Computed values

InAl2N3 (space group Cm) by DFT-r2SCAN -> computed smallest direct gap 2.219 eV